copper (space group Fm$\bar{3}$m), N_i–S_Cu defect pair, 108-site supercell, pair separation 3.97 Å, 1 common host neighbor, N coordinated by 6 Cu
functional: PBEsol on rescaled r2SCAN geometries
remark: not checked against measurements; may not be converged with the k-mesh
binding energy of the complex (positive if association is favoured): -0.026 eV